Computed values

When Co2 Nb1 V1 in P4/mmm is calculated with DFT-r2SCAN, the real part of the dielectric function at 633 nm is 13 and the dielectric loss factor ε″ at 633 nm wavelength is 24.
We ran DFT-r2SCAN on Bi1 Mg3 Rh1 in Pm and found that its real part of the dielectric function at 633 nm is -3.4 and its dielectric loss factor ε″ at 633 nm wavelength is 20.